BaMg2P2O8 (space group R-3)
functional: r2SCAN
calculated smallest direct gap: 6.407 eV